DFT results

Q: What does r²SCAN give for the (010) ordered W0.75Mo0.25 surface (No. 65) (6.7 Å film)?
A: The density of electronic states g(E) within roughly 0.2 eV on either side of the Fermi level is 0.768 states/eV per atom.

Task: estimate the PBE result for In2AlNSb2 (No. 119).
Answer: density of electronic states g(E) within roughly 0.2 eV on either side of the Fermi level 0.337 states/eV per atom